First-principles data

Task: estimate the PET-OMat-S (machine-learned potential) result for Mg3Cd3SeSTe4 in Cm, no. 8 (1:1 superlattice).
Answer: compression modulus 39 GPa